Simulation summary

AlCuHfRh (F-43m, cubic)
functional: hybrid DFT (HSE06)
calculated bandgap energy: 0.00 eV

AlCo2Ni (P4/mmm, tetragonal)
functional: r2SCAN+SOC
magnetic moment per atom: 0.78 μB/atom

Br3Cl3Na2Th (P31m, trigonal)
functional: r2SCAN+D3(BJ)-ATM
highest Γ-point phonon frequency of the simulation cell: 267.2 cm-1
E_mix (ref. Na2ThBr6 and Na2ThCl6, both P-31m): 0.965 meV per atom

AlNbO6Pb2 (Fm-3m, cubic)
functional: SevenNet-0 (machine-learned potential)
polycrystalline longitudinal sound velocity: 5.659 km/s
speed of sound (shear waves, polycrystal): 3.019 km/s
Debye temperature derived from elastic moduli: 432.3 K

AlBiCa2O6 (R3, rhombohedral)
functional: RPA@r2SCAN
heat of formation: -2.52 eV atom⁻¹

Sn7Ge3Pb2 (P3m1)
functional: rVV10
average DOS within approximately ±0.4 eV of the Fermi level: 0.168 states/eV per atom

AuAlS2 (P42/m)
functional: G0W0+BSE
electron–hole binding energy of the lowest direct excitonic state: 0.493 eV
index of refraction at 589 nm (excitons included): 2.308

IrLiSiZr (F-43m, cubic)
functional: hybrid DFT (HSE06)
calculated Eg (direct): 2.791 eV
harmonic mean of the directional hole effective masses: 0.610 m_e

KLiO2Pd (C2/m, monoclinic)
functional: DFT (PBEsol)
volume per atom: 15.7 Å³/atom

ZnCuO2 (P4/mmm)
functional: rVV10
average DOS within approximately ±0.4 eV of the Fermi level: 0.392 states/eV per atom
highest Γ-point phonon frequency of the simulation cell: 432.1 cm-1
E_mix (ref. ZnO and CuO, both Fm-3m): -0.862 meV per atom

Br3ClHgK2 (Cm, monoclinic)
functional: DFT (r2SCAN)
remark: doubtful: two programs disagree under PBEsol
a: 14.93 Å
unit cell dimension b: 4.354 Å
length of lattice vector c: 8.252 Å

HfO6Pb2Ti (Imm2, orthorhombic)
functional: HISS+SOC
electron effective mass m*: 0.41 m_e